Simulation summary

[PBEsol (partly with r2SCAN force constants) + T-matrix and Boltzmann transport] wurtzite AlN (P63mc), Ce on Al's site, charge +1, no free-carrier scattering, 1e20 defects/cm³ (remark: the same calculation in r2SCAN missed its lab check on dopants that give free carriers): average phonon-defect scattering rate at 2 THz due to the mass difference only = 3.8 ns⁻¹, average phonon-defect scattering rate at 3 THz due to the mass difference only = 46 ns⁻¹, average phonon-defect scattering rate at 4 THz due to the mass difference only = 390 ns⁻¹, average phonon-defect scattering rate at 6 THz due to the mass difference only = 90 ns⁻¹, average phonon-defect scattering rate at 8 THz due to the mass difference only = 65 ns⁻¹, average phonon-defect scattering rate at 12 THz due to the mass difference only = 68 ns⁻¹
[r2SCAN + T-matrix and Boltzmann transport] monoclinic Ga2O3, substitutional carbon on the gallium site, Ga(tet) site, q = +1, relaxed off-site C, N_defect = 1e20 cm^-3, no scattering by free carriers (remark: this method missed its lab check on dopants that give free carriers): average phonon-defect scattering rate at 1.5 THz due to the mass difference only = 0.25 ns⁻¹, average phonon-defect scattering rate at 2 THz due to the mass difference only = 0.87 ns⁻¹, average phonon-defect scattering rate at 3 THz due to the mass difference only = 3.8 ns⁻¹, average phonon-defect scattering rate at 4 THz due to the mass difference only = 16 ns⁻¹, average phonon-defect scattering rate at 6 THz due to the mass difference only = 44 ns⁻¹
[HSE06 (partly with r2SCAN force constants) + T-matrix and Boltzmann transport] α-Al2O3 (R-3c), substitutional arsenic on the aluminum site, q = -2, As relaxed off-site, no electron–phonon scattering, defect density 1e20 cm⁻³ (remark: the same calculation in r2SCAN missed its lab check on dopants that give free carriers): average phonon-defect scattering rate at 2 THz due to the mass difference only = 0.27 ns⁻¹, average phonon-defect scattering rate at 3 THz due to the mass difference only = 1.9 ns⁻¹, average phonon-defect scattering rate at 4 THz due to the mass difference only = 9.8 ns⁻¹, average phonon-defect scattering rate at 6 THz due to the mass difference only = 160 ns⁻¹, average phonon-defect scattering rate at 8 THz due to the mass difference only = 84 ns⁻¹, average phonon-defect scattering rate at 12 THz due to the mass difference only = 38 ns⁻¹
[PBEsol (partly with r2SCAN force constants) + T-matrix and Boltzmann transport] OZn, substitutional carbon on the zinc site, q = +2, C relaxed off-site, no electron–phonon scattering, defect density 1e20 cm⁻³ (remark: the same calculation in r2SCAN missed its lab check on dopants that give free carriers; the longest shear waves are probably too slow; rough, as an atom is too loosely held to be harmonic): average phonon-defect scattering rate at 0.5 THz due to the mass difference only = 0.0082 ns⁻¹, average phonon-defect scattering rate at 1 THz due to the mass difference only = 0.12 ns⁻¹
[HSE06 (partly with r2SCAN force constants) + T-matrix and Boltzmann transport] zinc-blende GaAs (F-43m), Sc on Ga's site, neutral, 1e20 defects/cm³ (remark: the same calculation in r2SCAN missed its lab check; from a small supercell, whose images affect the defect strongly): average phonon-defect scattering rate at 0.5 THz due to the mass difference only = 0.0013 ns⁻¹, average phonon-defect scattering rate at 1 THz due to the mass difference only = 0.024 ns⁻¹, average phonon-defect scattering rate at 1.5 THz due to the mass difference only = 0.17 ns⁻¹, average phonon-defect scattering rate at 2 THz due to the mass difference only = 1.2 ns⁻¹, average phonon-defect scattering rate at 3 THz due to the mass difference only = 7.3 ns⁻¹, average phonon-defect scattering rate at 4 THz due to the mass difference only = 1.2 ns⁻¹
[r2SCAN + T-matrix and Boltzmann transport] Si, tantalum on a lattice site, q = +1, Ta relaxed off-site, no electron–phonon scattering, defect density 1e20 cm⁻³ (remark: this method missed its lab check on dopants that give free carriers): average phonon-defect scattering rate at 1 THz due to the mass difference only = 1.0 ns⁻¹, average phonon-defect scattering rate at 1.5 THz due to the mass difference only = 9.0 ns⁻¹, average phonon-defect scattering rate at 2 THz due to the mass difference only = 88 ns⁻¹, average phonon-defect scattering rate at 3 THz due to the mass difference only = 190 ns⁻¹, average phonon-defect scattering rate at 4 THz due to the mass difference only = 78 ns⁻¹, average phonon-defect scattering rate at 6 THz due to the mass difference only = 72 ns⁻¹
[r2SCAN + T-matrix and Boltzmann transport] 3C-CSi, substitutional beryllium on the silicon site, q = -2, n_def = 1 × 10²⁰ cm⁻³, no scattering by free carriers (remark: this method missed its lab check on dopants that give free carriers; the change in the bonds probably reaches beyond the atoms calculated): average phonon-defect scattering rate at 2 THz due to the mass difference only = 0.029 ns⁻¹, average phonon-defect scattering rate at 3 THz due to the mass difference only = 0.15 ns⁻¹, average phonon-defect scattering rate at 4 THz due to the mass difference only = 0.48 ns⁻¹, average phonon-defect scattering rate at 6 THz due to the mass difference only = 2.5 ns⁻¹, average phonon-defect scattering rate at 8 THz due to the mass difference only = 9.3 ns⁻¹, average phonon-defect scattering rate at 12 THz due to the mass difference only = 67 ns⁻¹
[HSE06 (partly with r2SCAN force constants) + T-matrix and Boltzmann transport] beta-Si3N4 (P63/m), La on Si's site, charge -1, La relaxed off the site, like an interstitial beside a vacancy, no free-carrier scattering, 1e20 defects/cm³ (remark: the same calculation in r2SCAN missed its lab check on dopants that give free carriers; this method makes the pure crystal's conductivity far too high): average phonon-defect scattering rate at 2 THz due to the mass difference only = 2.8 ns⁻¹, average phonon-defect scattering rate at 3 THz due to the mass difference only = 31 ns⁻¹, average phonon-defect scattering rate at 4 THz due to the mass difference only = 130 ns⁻¹, average phonon-defect scattering rate at 6 THz due to the mass difference only = 180 ns⁻¹, average phonon-defect scattering rate at 8 THz due to the mass difference only = 88 ns⁻¹, average phonon-defect scattering rate at 12 THz due to the mass difference only = 68 ns⁻¹
[r2SCAN + T-matrix and Boltzmann transport] bixbyite In2O3 (Ia-3), Zn on In's site, C2-symmetric In site, charge -1, no free-carrier scattering, 1e20 defects/cm³ (remark: this method missed its lab check on dopants that give free carriers): average phonon-defect scattering rate at 0.5 THz due to the mass difference only = 0.0029 ns⁻¹, average phonon-defect scattering rate at 1 THz due to the mass difference only = 0.044 ns⁻¹, average phonon-defect scattering rate at 1.5 THz due to the mass difference only = 0.22 ns⁻¹, average phonon-defect scattering rate at 2 THz due to the mass difference only = 0.72 ns⁻¹, average phonon-defect scattering rate at 3 THz due to the mass difference only = 4.2 ns⁻¹, average phonon-defect scattering rate at 4 THz due to the mass difference only = 17 ns⁻¹
[HSE06 (partly with r2SCAN force constants) + T-matrix and Boltzmann transport] zinc-blende Ge0.5Si0.5, substitutional lanthanum on the germanium site, ordered model, q = -1, La relaxed off-site, interstitial–vacancy-like geometry, without phonon–carrier scattering, n_def = 1×10²⁰ cm⁻³ (remark: the same calculation in r2SCAN missed its lab check on dopants that give free carriers; from a small supercell, whose images affect the defect strongly; the real, disordered material conducts heat much less well; rough, as an atom is too loosely held to be harmonic): average phonon-defect scattering rate at 0.5 THz due to the mass difference only = 0.0081 ns⁻¹, average phonon-defect scattering rate at 1 THz due to the mass difference only = 0.16 ns⁻¹, average phonon-defect scattering rate at 1.5 THz due to the mass difference only = 1.2 ns⁻¹, average phonon-defect scattering rate at 2 THz due to the mass difference only = 8.3 ns⁻¹, average phonon-defect scattering rate at 3 THz due to the mass difference only = 48 ns⁻¹, average phonon-defect scattering rate at 4 THz due to the mass difference only = 25 ns⁻¹
[PBEsol (partly with r2SCAN force constants) + T-matrix and Boltzmann transport] BN (F-43m), Cl on N's site, charge +2, no free-carrier scattering, 1e20 defects/cm³ (remark: the same calculation in r2SCAN missed its lab check on dopants that give free carriers; from a small supercell, whose images affect the defect strongly): average phonon-defect scattering rate at 3 THz due to the mass difference only = 0.073 ns⁻¹, average phonon-defect scattering rate at 4 THz due to the mass difference only = 0.25 ns⁻¹, average phonon-defect scattering rate at 6 THz due to the mass difference only = 1.6 ns⁻¹, average phonon-defect scattering rate at 8 THz due to the mass difference only = 7.8 ns⁻¹, average phonon-defect scattering rate at 12 THz due to the mass difference only = 110 ns⁻¹, average phonon-defect scattering rate at 16 THz due to the mass difference only = 77 ns⁻¹
[PBEsol (partly with r2SCAN force constants) + T-matrix and Boltzmann transport] ZnInGaO4 (R3m), Sn on In's site, ordered model, charge +1, no free-carrier scattering, 1e20 defects/cm³ (remark: the same calculation in r2SCAN missed its lab check on dopants that give free carriers; the real, disordered material conducts heat much less well): average phonon-defect scattering rate at 0.5 THz due to the mass difference only = 1.9e-05 ns⁻¹, average phonon-defect scattering rate at 1 THz due to the mass difference only = 0.00031 ns⁻¹, average phonon-defect scattering rate at 1.5 THz due to the mass difference only = 0.0019 ns⁻¹, average phonon-defect scattering rate at 2 THz due to the mass difference only = 0.0068 ns⁻¹, average phonon-defect scattering rate at 3 THz due to the mass difference only = 0.23 ns⁻¹, average phonon-defect scattering rate at 4 THz due to the mass difference only = 0.15 ns⁻¹
[HSE06 (partly with r2SCAN force constants) + T-matrix and Boltzmann transport] MgO, substitutional manganese on the magnesium site, charge state +2, 3 unpaired electrons, free-carrier scattering neglected, defect concentration 1 × 10²⁰ cm⁻³ (remark: the same calculation in r2SCAN missed its lab check on dopants that give free carriers; leaves out scattering by the defect's spin or reorientation): average phonon-defect scattering rate at 2 THz due to the mass difference only = 0.17 ns⁻¹, average phonon-defect scattering rate at 3 THz due to the mass difference only = 1.1 ns⁻¹, average phonon-defect scattering rate at 4 THz due to the mass difference only = 5.8 ns⁻¹, average phonon-defect scattering rate at 6 THz due to the mass difference only = 120 ns⁻¹, average phonon-defect scattering rate at 8 THz due to the mass difference only = 42 ns⁻¹, average phonon-defect scattering rate at 12 THz due to the mass difference only = 17 ns⁻¹
[r2SCAN + T-matrix and Boltzmann transport] zinc-blende GaSb (F-43m), P on Ga's site, neutral, 1e20 defects/cm³ (remark: this method missed its lab check; rough, as its electronic state depends on the k-points): average phonon-defect scattering rate at 0.5 THz due to the mass difference only = 0.0057 ns⁻¹, average phonon-defect scattering rate at 1 THz due to the mass difference only = 0.12 ns⁻¹, average phonon-defect scattering rate at 1.5 THz due to the mass difference only = 1.6 ns⁻¹, average phonon-defect scattering rate at 2 THz due to the mass difference only = 7.7 ns⁻¹, average phonon-defect scattering rate at 3 THz due to the mass difference only = 1.1 ns⁻¹
[r2SCAN + T-matrix and Boltzmann transport] AsIn, substitutional yttrium on the indium site, neutral, defect concentration 1 × 10²⁰ cm⁻³ (remark: this method missed its lab check; the host's gap nearly or wholly closes in this functional): average phonon-defect scattering rate at 0.5 THz due to the mass difference only = 0.0033 ns⁻¹, average phonon-defect scattering rate at 1 THz due to the mass difference only = 0.088 ns⁻¹, average phonon-defect scattering rate at 1.5 THz due to the mass difference only = 1.7 ns⁻¹, average phonon-defect scattering rate at 2 THz due to the mass difference only = 3.3 ns⁻¹
[PBEsol (partly with r2SCAN force constants) + T-matrix and Boltzmann transport] zinc-blende BP, substitutional sulfur on the phosphorus site, q = +1, n_def = 1 × 10²⁰ cm⁻³, no scattering by free carriers (remark: the same calculation in r2SCAN missed its lab check on dopants that give free carriers): average phonon-defect scattering rate at 1.5 THz due to the mass difference only = 4.7e-05 ns⁻¹, average phonon-defect scattering rate at 2 THz due to the mass difference only = 0.00015 ns⁻¹, average phonon-defect scattering rate at 3 THz due to the mass difference only = 0.00085 ns⁻¹, average phonon-defect scattering rate at 4 THz due to the mass difference only = 0.0031 ns⁻¹, average phonon-defect scattering rate at 6 THz due to the mass difference only = 0.031 ns⁻¹, average phonon-defect scattering rate at 8 THz due to the mass difference only = 0.15 ns⁻¹